Task: estimate the PBEsol+DMFT result for Hf₂FeIr [Fm-3m].
Answer: maximum long-time d-shell magnetic moment in the paramagnetic phase 0.954 μB, max. instantaneous d moment 1.859 μB and quasiparticle mass enhancement 1/Z 2.436

Q: What does PBEsol+DMFT give for Ba₂Mg₄CoPt [Amm2] (periodic 1/1 multilayer)?
A: The maximum long-time d-shell magnetic moment in the paramagnetic phase is 0.499 μB, the max. instantaneous d moment is 1.303 μB and the quasiparticle mass enhancement 1/Z is 1.391.